First-principles data

r2SCAN+rVV10 predicts that Ga$_3$AsTeSe$_2$ [Cm, no. 8] (at 600 K) has a frequency ω at which the normalized cumulative κ$_L$ of 100 nm grains reaches 50% of 54 cm-1 and a frequency ω at which the normalized cumulative κ$_L$ of 100 nm grains reaches 90% of 97 cm-1.
r2SCAN+U gives orthorhombic perovskite NdCoO$_3$ (at 300 K) a frequency ω at which the normalized cumulative κ$_L$ of 100 nm grains reaches 50% of 79 cm-1 and a frequency ω at which the normalized cumulative κ$_L$ of 100 nm grains reaches 90% of 317 cm-1.
r2SCAN predicts that Ba$_2$RhO$_3$F [P4/nmm, no. 129] (at 300 K) has a frequency ω at which the normalized cumulative κ$_L$ of 100 nm grains reaches 50% of 71 cm-1 and a frequency ω at which the normalized cumulative κ$_L$ of 100 nm grains reaches 90% of 375 cm-1.
r2SCAN predicts that monoclinic TmNbO$_4$ (at 600 K) has a frequency ω at which the normalized cumulative κ$_L$ of 100 nm grains reaches 50% of 83 cm-1 and a frequency ω at which the normalized cumulative κ$_L$ of 100 nm grains reaches 90% of 412 cm-1.
r2SCAN gives Zn2NI [Pnma] (at 300 K) a frequency ω at which the normalized cumulative κ$_L$ of 100 nm grains reaches 50% of 207 cm-1 and a frequency ω at which the normalized cumulative κ$_L$ of 100 nm grains reaches 90% of 301 cm-1.
r2SCAN predicts that InAsO$_4$·H$_2$O [P$\bar{1}$, no. 2] (at 300 K) has a frequency ω at which the normalized cumulative κ$_L$ of 100 nm grains reaches 50% of 64 cm-1 and a frequency ω at which the normalized cumulative κ$_L$ of 100 nm grains reaches 90% of 149 cm-1.
r2SCAN+rVV10 gives Ba2GaAsO [P21/m] (at 600 K) a frequency ω at which the normalized cumulative κ$_L$ of 100 nm grains reaches 50% of 45 cm-1 and a frequency ω at which the normalized cumulative κ$_L$ of 100 nm grains reaches 90% of 116 cm-1.
r2SCAN gives Y2Te4O11 [C2/c] (at 300 K) a frequency ω at which the normalized cumulative κ$_L$ of 100 nm grains reaches 50% of 52 cm-1 and a frequency ω at which the normalized cumulative κ$_L$ of 100 nm grains reaches 90% of 196 cm-1.
r2SCAN+rVV10 gives Ni$_3$P$_2$Se$_8$ [P$\bar{3}$m1, no. 164] (at 300 K) a frequency ω at which the normalized cumulative κ$_L$ of 100 nm grains reaches 50% of 32 cm-1 and a frequency ω at which the normalized cumulative κ$_L$ of 100 nm grains reaches 90% of 123 cm-1.
r2SCAN gives CaGeIrO$_6$ [P$\bar{3}$1c, no. 163] (at 600 K) a frequency ω at which the normalized cumulative κ$_L$ of 100 nm grains reaches 50% of 84 cm-1 and a frequency ω at which the normalized cumulative κ$_L$ of 100 nm grains reaches 90% of 177 cm-1.
r2SCAN+U gives Na$_2$Co(SeO$_4$)$_2$·2H$_2$O [P$\bar{1}$, no. 2] (at 300 K) a frequency ω at which the normalized cumulative κ$_L$ of 100 nm grains reaches 50% of 61 cm-1 and a frequency ω at which the normalized cumulative κ$_L$ of 100 nm grains reaches 90% of 172 cm-1.
r2SCAN gives CrThS3 [Pnma] (at 300 K) a frequency ω at which the normalized cumulative κ$_L$ of 100 nm grains reaches 50% of 48 cm-1 and a frequency ω at which the normalized cumulative κ$_L$ of 100 nm grains reaches 90% of 236 cm-1.
r2SCAN gives scheelite-type NaIO$_4$ [I4$_1$/a, no. 88] (at 300 K) a frequency ω at which the normalized cumulative κ$_L$ of 100 nm grains reaches 50% of 56 cm-1 and a frequency ω at which the normalized cumulative κ$_L$ of 100 nm grains reaches 90% of 254 cm-1.
r2SCAN gives Sr$_5$Ga$_2$N$_4$ [Cmce, no. 64] (at 300 K) a frequency ω at which the normalized cumulative κ$_L$ of 100 nm grains reaches 50% of 54 cm-1 and a frequency ω at which the normalized cumulative κ$_L$ of 100 nm grains reaches 90% of 168 cm-1.
r2SCAN gives Ba2Ta15O32 [R-3] (at 600 K) a frequency ω at which the normalized cumulative κ$_L$ of 100 nm grains reaches 50% of 48 cm-1 and a frequency ω at which the normalized cumulative κ$_L$ of 100 nm grains reaches 90% of 182 cm-1.
r2SCAN+U predicts that CaMn(CO$_3$)$_2$ [R$\bar{3}$, no. 148] (at 300 K) has a frequency ω at which the normalized cumulative κ$_L$ of 100 nm grains reaches 50% of 93 cm-1 and a frequency ω at which the normalized cumulative κ$_L$ of 100 nm grains reaches 90% of 216 cm-1.